Q: What does PET-OMAD-S (machine-learned potential) give for TiNbRu4IrAl3 [Amm2] (-0.75% biaxial strain in the (100) plane)?
A: The V/N is 13.8 A^3/atom.